Computed values

- body-centered cubic sulfur hexafluoride, at 8 GPa: rVV10 (remark: without LO-TO splitting) ω_max(Γ) 836 cm⁻¹
- SrCuSn [P4/nmm]: PET-OMat-S (machine-learned potential) (remark: without LO-TO splitting) ω_max(Γ) 155 cm⁻¹
- CaAuLi [Imm2], at 6 GPa: HSE06 hybrid DFT (remark: without LO-TO splitting) ω_max(Γ) 412 cm⁻¹
- MnCo5 [P-62m]: PET-OMat-S (machine-learned potential) (remark: without LO-TO splitting) ω_max(Γ) 261 cm⁻¹